DFT results

[r²SCAN] tetragonal ordered LaIr2In0.5Ga1.5 (space group #115): theoretical electronic band gap Eg with SOC included = 0.00 eV